1. cubic Ba3MgO [Pm-3m], biaxially strained by +2% in the (001) plane, cell otherwise fixed: LDA density of states within about 0.2 eV of the Fermi level 1.033 states/eV per atom, energy relative to the unstrained cell 5.561 meV/atom, mean in-plane stress, positive in tension 1.340 GPa
2. tetragonal ordered AlAs0.8Sb0.2 [I-4m2], uniaxial [001] strain of -1%: MS1 calculated smallest direct gap 1.620 eV
3. rhombohedral Hf2PdAl3 [R-3m]: M06-SX density of states within about 0.2 eV of the Fermi level 0.424 states/eV per atom
4. rhombohedral Sb2Se2Te [R-3m], at 6 gigapascals: r²SCAN+D3(BJ) (remark: without LO-TO splitting) top optical phonon 213 cm-1